formula, case, functional, remark, result
amorphous SiO2 with 1.4 free OH per nm², "etch step (*O)2SiF2 + H2O(g) → (*O)SiF2(OH) + *OH (H2O breaking the Si-O back bond; once the site has reacted with 1 HF), at the Si that starts bonded to F at 1.58, F at 1.58, O at 1.59 and O at 1.60 Å, whose 1.60 Å bond breaks, 1.45 nm² cell", HSE06-D3(BJ)//r2SCAN+rVV10 with a ωB97M-V cluster correction, "not checked against measurements; one patch of a glass that a learned potential made; one site of one small amorphous model; the surface is metastable, as it has a lower form", E_ads of the reactant (negative if bound) -0.40 eV; reaction energy ΔEr (product relative to isolated reactants) -0.08 eV
Si(111) with every top Si atom bearing a single Cl, "etch step Cl2(g) → Cl (held as an anion, near the surface but with no covalent bond to it) + Cl (on its neighbour Si and a further Si), with the surface's Si-Si parted (the first reaction of Cl2 near the Si-Si back bond of (*Si)3SiCl), cell area 1.15 nm²", r2SCAN+rVV10, not checked against measurements, reactant adsorption energy before reaction (negative means binding) -0.15 eV; ΔE from the separated reactants to the product 1.25 eV
H-terminated 4H-SiC(000-1) with bilayer steps, "reaction NH3(g) + H* → NH2* + H2(g) (exchange with a surface group; the two bonds swap partners) at a surface Si atom at a step's edge, surface supercell of 2.62 nm²", HSE06-D3(BJ)//r2SCAN+rVV10, not checked against measurements, "reactant adsorption energy (negative if bound) -0.24 eV; reaction energy from separated reactants to separated products -0.30 eV; reaction energy ΔE, separated reactants → adsorbed products (before desorption) -0.38 eV; desorption energy E_des (gaseous product) 0.08 eV"
β-Si3N4(0001) with 6.0 NH2 and 6.0 NH per nm², "etch step (*N)2(*NH)Si(SH) + H2O(g) → (*N)2Si(OH)(SH)···*NH2 (H2O adding across the Si-N back bond (to *NH)), 1.50 nm² cell", RPBE//r2SCAN+rVV10, not checked against measurements, E_ads of the reactant (negative if bound) -0.12 eV; reaction energy ΔEr (product relative to isolated reactants) 1.44 eV